{"compound": "ThSnSe", "space_group": "#129", "method": "PBEsol", "logarithmic mean energy of the phonons that couple [meV]": 13.5, "product of λ and the phonons' mean square energy [meV²]": 43}
{"compound": "BaTl2Ga2", "space_group": "#139", "method": "PBEsol", "logarithmic mean energy of the phonons that couple [meV]": 8.3, "London penetration depth without defects [nm]": 55, "coherence length without defects [nm]": 4521, "product of λ and the phonons' mean square energy [meV²]": 47}